{"formula": "Fe5Co", "sg": "P4/mmm", "xc": "DFT (r2SCAN)", "rigidity modulus [GPa]": 82, "E [GPa]": 215}
{"formula": "zirconium vanadium oxide ZrVO4", "sg": "P2/c, No. 13", "xc": "DFT (r2SCAN)", "calculated energy band gap [eV]": 0.82}
{"formula": "intermetallic YHf2Ga9", "sg": "P4/mmm, No. 123", "xc": "DFT (r2SCAN)", "mean atomic volume [Å³ per atom]": 17.5}
{"formula": "zinc palladium oxide Zn2Pd3O8", "sg": "C2/m, No. 12", "case": "temperature: 300", "xc": "hybrid DFT (HSE06)", "lattice thermal conductivity along the c axis at 300 K (BTE, HSE06) [W m-1 K-1]": 16.06}
{"formula": "C4 I15 La10(10-1) surface", "sg": "P-1, No. 2", "xc": "r2SCAN+rVV10", "E_surf [J m-2]": 0.27}
{"formula": "hafnium nickel silicide Hf2Ni2Si3", "sg": "Cmcm, No. 63", "xc": "DFT (r2SCAN)", "λ⟨ω²⟩ (r2SCAN) [meV²]": 228, "Allen-Dynes logarithmic average frequency ωln calculated with the r2SCAN functional [meV]": 18.7}
{"formula": "intermetallic YPd5Sn", "sg": "P4/mmm, No. 123", "xc": "Ziman's formula (on r2SCAN's electron-phonon coupling, with PBEsol's spin-orbit correction)", "temperature coefficient of the phonon-limited resistivity at 300 K [% per K]": 0.351}
{"formula": "technetium germanide Tc2Ge", "sg": "I4/mmm, No. 139", "xc": "DFT (r2SCAN)", "r2SCAN plasma frequency [eV]": 5.64, "ρ(300 K) for 8 nm × 8 nm wire from r2SCAN [uOhm cm]": 27.2, "r2SCAN electron-phonon resistivity at 77 K in the Ziman approximation [uOhm cm]": 2.39, "τ_Drude (300 K, r2SCAN) [fs]": 8.3, "temperature coefficient of resistivity (TCR) due to electron-phonon scattering at 300 K, calculated with r2SCAN [% per K]": 0.372, "ratio of the largest to the smallest principal resistivity calculated with r2SCAN": 1.65}
{"formula": "Ge1 O5 Pb3", "sg": "P21, No. 4", "case": "gap: G0W0, wavelength: 193, period: 100, width: 30, height: 150", "xc": "Meep, on r2SCAN+rVV10 with the gap of G0W0@r2SCAN", "extinction ratio of the wire-grid polariser at a wavelength of 193 nm [dB]": 36.6, "transmission of the wire grid at 193 nm [%]": 25}
{"formula": "lithium titanium oxide Li2Ti4O9", "sg": "P-3c1, No. 165", "xc": "Boltzmann equation in r2SCAN+rVV10", "relative coherence contribution to the lattice thermal conductivity at 300 K (BTE, r2SCAN) [%]": 17.02, "r2SCAN+rVV10 anisotropy ratio (max/min) of the lattice thermal conductivity at 300 K": 1.1, "lattice thermal conductivity along the least conductive direction at 300 K (dispersion-corrected r2SCAN) [W m-1 K-1]": 4.35, "mean fractional phonon linewidth ⟨Γ/ω⟩ at T = 300 K from vdW-corrected r²SCAN [%]": 3.2, "mean κ_lat at T = 300 K obtained by solving the phonon Boltzmann equation with r2SCAN force constants [W m-1 K-1]": 4.50}
{"formula": "Ti3GeN2", "sg": "P63/mmc", "xc": "DFT-PBEsol", "intrinsic resistivity at 300 K [uOhm cm]": 36.2}
{"formula": "Hg1 In1 P1 Se1", "sg": "R3m, No. 160", "xc": "Boltzmann equation in r2SCAN+rVV10", "relative coherence contribution to the lattice thermal conductivity at 300 K (BTE, r2SCAN) [%]": 3.22, "lattice thermal conductivity anisotropy ratio κ_max/κ_min at 300 K (BTE, r2SCAN)": 1.94, "300 K lattice thermal conductivity (LTC) in the lowest-κ direction from r2SCAN Boltzmann transport calculations [W m-1 K-1]": 1.13, "r2SCAN Boltzmann-equation mean phonon linewidth relative to frequency at 300 K [%]": 4.52, "average κ_lat (r2SCAN+vdW, 300 K) [W m-1 K-1]": 1.84}